{"compound": "Cr2O3", "space_group": "R-3c", "system": "at 10 GPa", "method": "PBE", "calculated E_gap [eV]": 1.57, "experimental value": "Cr2O3 (eskolaite, R-3c) at ambient pressure: band gap 3.5 eV"}
{"compound": "PdNiSi2", "space_group": "#11", "system": "+1.5% biaxial strain in the (001) plane", "method": "PBE", "V/N [Å3/atom]": 13.9}
{"compound": "Ta5Pt3Si8", "space_group": "#6", "system": "+0.75% biaxial strain in the (001) plane", "method": "r2SCAN", "near-Fermi-level density of states (DOS, window half-width ≈ 0.4 eV) [states/eV per atom]": 0.371, "E_strain [meV per atom]": 1.168, "average in-plane stress (σ_xx + σ_yy)/2 (tensile > 0) [GPa]": 1.698}
{"compound": "cubic BaTiO3", "space_group": "Pm-3m", "system": "+3.6% shear strain between [110] and [001]", "method": "PW91", "m_h* (harmonic average over directions) [m₀]": 1.171, "E_strain [meV per atom]": 6.653, "shear stress component [GPa]": 4.511}